First-principles data

compound	case	theory	remark	result
the CsCl-type NiAl(110) / 3.4 N atoms per nm² / CsCl-type NiAl(110) junction	listed from the bottom up, close-packed rows parallel	DFT-PBEsol	the same calculation in r2SCAN missed its lab check; an idealized interface	work of separation along the weakest cleavage plane 3.00 J/m²
the Σ11 (332)[1-10] symmetric tilt grain boundary in bcc W	-	DFT-r2SCAN	not checked against measurements	ideal work of separation 5.22 J/m²
L1_2 Al3Sc(111)/B/L1_2 Al3Sc(111) junction with 8.1 B atoms/nm²	stacking from bottom to top, close-packed rows parallel, leads aligned	RPBE	the same calculation in r2SCAN missed its lab check; an idealized interface; a lower structure may exist	work of separation along the weakest cleavage plane 1.90 J/m²
the Σ37 (610)[001] symmetric tilt grain boundary in fcc Ir	-	DFT-PBEsol	not checked against measurements	ideal work of separation 4.87 J/m²
m-HfO2 (-201) twin boundary	-	DFT-PBEsol	not checked against measurements	ideal work of separation 1.87 J/m²
the (32-54) twin boundary in hcp Ru	-	RPBE	not checked against measurements	ideal work of separation 3.99 J/m²
coincidence interface of Al3Sc(111) with N-terminated wurtzite AlN(000-1)	4:13 coincidence cell, rotation angle 13.9°, AlN strained by 3.2% and 3.2%	DFT-r2SCAN	this method missed its lab check; an idealized interface; a lower structure may exist	W_sep (each side retains its interfacial atoms) 3.52 J/m²
C11b WSi2 (211) twin boundary	-	DFT-r2SCAN	not checked against measurements	ideal work of separation 3.33 J/m²
the (334)[1-10] symmetric tilt grain boundary in C11b MoSi2	-	DFT-PBEsol	not checked against measurements	ideal work of separation 3.32 J/m²
(314) twin interface in beta-tin	-	RPBE	not checked against measurements; a lower structure may exist; may depend on the cell's size	ideal work of separation 0.43 J/m²
Σ3 (552)/(112) [1-10] asymmetric tilt GB in bcc Nb	-	DFT-r2SCAN	not checked against measurements	ideal work of separation 3.74 J/m²
Σ17 (410)[001] symmetric tilt grain boundary in fluorite CoSi2	-	RPBE	not checked against measurements; may include another fault beside the boundary; a lower structure may exist	ideal work of separation 2.68 J/m²
the CsCl-type RuAl(110) / 12.7 C atoms per nm² / CsCl-type RuAl(110) junction	listed from the bottom up, close-packed rows parallel	DFT-PBEsol	the same calculation in r2SCAN missed its lab check; an idealized interface; the parted faces rebuild; a lower structure may exist	work of separation along the weakest cleavage plane 3.71 J/m²
Σ13 (111) twist grain boundary in fcc Cu	-	DFT-PBEsol	not checked against measurements	ideal work of separation 2.87 J/m²
Σ17 (334) boundary between NaCl-type TiN grains tilted symmetrically about [1-10]	-	RPBE	not checked against measurements	ideal work of separation 3.02 J/m²
Σ35 (513)[11-2] symmetric tilt grain boundary in fluorite NiSi2	-	RPBE	not checked against measurements; a lower structure may exist; the cut leaves faces that lie above the crystal's plain ones	ideal work of separation 1.68 J/m²
the Σ3 (110)/(114)[1-10] asymmetric tilt grain boundary in diamond-cubic Si	-	DFT-PBEsol	not checked against measurements; may depend on the cell's size	ideal work of separation 2.52 J/m²
the bcc Mo(110) / 12.5 C atoms per nm² / bcc Mo(110) junction	listed from the bottom up, close-packed rows parallel	DFT-PBEsol	the same calculation in r2SCAN missed its lab check; an idealized interface; the parted faces rebuild; a lower structure may exist	work of separation along the weakest cleavage plane 5.38 J/m²
the (11-24)[1-100] symmetric tilt grain boundary in hcp Re	-	DFT-r2SCAN	not checked against measurements	ideal work of separation 5.62 J/m²
Σ99 (557)[1-10] symmetric tilt grain boundary in diamond-cubic C	-	DFT-HSE06	not checked against measurements; a lower structure may exist	ideal work of separation 7.31 J/m²
(130) twin in C54 TiSi2	axes labelled shortest to longest as a, b, c	DFT-r2SCAN	not checked against measurements	ideal work of separation 3.02 J/m²
Σ11(113)[1-10] STGB in bcc Fe	-	DFT-r2SCAN	not checked against measurements; r2SCAN probably overstates its magnetism	ideal work of separation 3.80 J/m²
the Σ77 (645)[11-2] symmetric tilt grain boundary in CsCl-type RhAl	-	RPBE	not checked against measurements	ideal work of separation 2.51 J/m²
the (31-42) twin boundary in WC-type WC	-	DFT-PBEsol	not checked against measurements	ideal work of separation 4.99 J/m²
Σ33(118)[1-10] symmetric tilt GB in fcc Al	-	DFT-PBEsol	not checked against measurements	ideal work of separation 1.74 J/m²
C49-ZrSi2(001)/Cl (7.3 nm⁻²)/C49-ZrSi2(001) structure	lower layer first, close-packed rows parallel	DFT-r2SCAN	this method missed its lab check; an idealized interface; the parted faces rebuild; a lower structure may exist	work of separation along the weakest cleavage plane 0.45 J/m²
the (11-22) twin boundary in WC-type TaN	-	DFT-PBEsol	not checked against measurements	ideal work of separation 3.98 J/m²
Σ59 (7-13)[11-2] symmetric tilt grain boundary in rock-salt MgO	-	DFT-HSE06	not checked against measurements	ideal work of separation 1.62 J/m²
(11-20) twin boundary in MoP of WC structure type	-	RPBE	not checked against measurements	ideal work of separation 3.61 J/m²
(02-21) twin boundary in corundum Al2O3	-	DFT-PBEsol	not checked against measurements	ideal work of separation 2.77 J/m²
Σ37 (610)[001] symmetric tilt grain boundary in fcc Ag	-	DFT-PBEsol	not checked against measurements	ideal work of separation 1.73 J/m²
Σ17 (410) boundary between NaCl-type TiC grains tilted symmetrically about [001]	-	RPBE	not checked against measurements	ideal work of separation 1.49 J/m²